Computed values

- MgZnC [P-43m]: HSE06 crystal density 4.604 g cm⁻³, average nearest-neighbor distance 2.280 angstrom, unit cell dimension a 5.274 angstrom
- SrHg₂InBi [C2/m], +1% biaxial strain in the (010) plane: r2SCAN (remark: doubtful) density of states within about 0.2 eV of the Fermi energy 0.219 states/eV per atom
- rock-salt TlCl [Fm3̄m], +1% biaxial strain in the (110) plane: DD-r2SCANH calculated VBM–CBM gap 3.64 eV [experimental value: unstrained TlCl (cubic, Pm-3m): band gap = 3.2 eV]
- YTiZr₆ [P6̄m2], on the lattice of ScTiZr6: r2SCAN density of states within about 0.2 eV of the Fermi energy 0.670 states/eV per atom
- TiMo₃Se₂Te₆ [P3m1], -0.5% biaxial strain in the (0001) plane: rev-vdW-DF2 volume per atom 24.3 Å³ per atom
- CoRu₂Pd₃ [R32]: SevenNet-0 (machine-learned potential) lowest q = 0 optical phonon frequency ν_opt (minus sign if imaginary) -96.18 cm-1
- CI3F3Sn [C2/m]: HSE06+D3(BJ) calculated Eg (direct) 2.815 eV
- LiYbTe₂ [Fd3̄m]: PET-OMat-S (machine-learned potential) polycrystalline shear wave velocity 1.787 km s⁻¹, elastic Debye temperature θD 194.3 K
- CsCl-type NiGa: PET-OMat-S (machine-learned potential) ΔEf -0.35 eV/atom [experimental value: formation enthalpy = -91 kJ/mol, or -0.47 eV/atom (B2)]
- Lu₂Nb₂SiO₉ [C2/m]: SevenNet-0 (machine-learned potential) (remark: without LO-TO splitting) maximum zone-center phonon frequency (no LO-TO splitting) 1034 cm-1
- TiOF [P4₁2₁2]: HSEsol magnetic moment 0.33 μ_B/atom
- V₂W₂Mo₃ [C2/m]: PET-OMAD-S (machine-learned potential) lowest q = 0 optical phonon frequency ν_opt (minus sign if imaginary) 148.5 cm-1
- ordered Hf₀.₅Zr₀.₅Ga [C2], -4.5% biaxial strain in the (100) plane: LDA density of states within about 0.4 eV of the Fermi energy 0.630 states/eV per atom
- C₄H₉N₇ [P2₁/m], at 4 GPa: PBEsol+D3 (remark: doubtful) electron band mass 3.06 m0
- As8Te3 [R-3m], at 2 GPa: v2-sregTM calculated VBM–CBM gap 0.00 eV
- Fe₂PtPdNi₄ [P4/mmm]: r2SCAN lowest q = 0 optical phonon frequency ν_opt (minus sign if imaginary) 111.8 cm-1
- Pt₂Pb₅ [R3̄m]: HSE06 ΔEf -0.18 eV/atom
- Ag₃HfCl₇ [Cm]: M06 calculated VBM–CBM gap 4.68 eV
- Zn₂V₃MnO₈ [R3̄m]: BEEF-vdW (remark: doubtful: it includes the strain energy of another functional's geometry) ΔEf -1.97 eV/atom
- LaRuVSi₂ [I4̄m2]: r2SCAN bulk modulus B0 113 GPa
- ordered LaTe₀.₅S₀.₅ [R3̄m]: PET-OMat-S (machine-learned potential) bulk modulus B0 62 GPa
- RePt₃S₈ [C2/m]: SevenNet-0 (machine-learned potential) (remark: doubtful: it includes the strain energy of another functional's geometry) ΔEf -0.33 eV/atom
- MnRu2As [P4/mmm], spins 120° spiral: HISS density of states within about 0.4 eV of the Fermi energy 0.383 states/eV per atom, highest spin moment of any atom 4.111 Bohr magnetons
- BaZnSb₂ [I4/mmm]: r2SCAN density of states within about 0.2 eV of the Fermi energy 0.141 states/eV per atom
- ordered Mo₀.₅W₀.₅S₁.₅Se₀.₅ [R3m]: rev-vdW-DF2 calculated VBM–CBM gap 0.84 eV
- ordered Hf₀.₈Zr₀.₂Mn [P4/mmm]: PBEsol (remark: doubtful: the cell isn't fully relaxed) magnetic moment 0.07 μ_B/atom
- Gd₂WO₆ [I4̄2m]: r2SCAN volume per atom 14.9 Å³ per atom
- Ti₂Mo₂C₃N [R3̄m]: vdW-DF2 ΔEf -0.63 eV/atom
- CrHfF₆ [I4/mmm]: r2SCAN (remark: doubtful) electron band mass 1.41 m0
- C8H18N2O4 [C2/m], at 2 GPa: mTASK (remark: doubtful) orientationally averaged effective hole mass (harmonic average) 4.044 m0
- C7H4BrNS [P21]: HSE06+D3 calculated Eg (direct) 3.448 eV
- ordered CoAl₀.₇₅Ga₀.₂₅ [P4/mmm], at 10 GPa: HSEsol volume per atom 10.5 Å³ per atom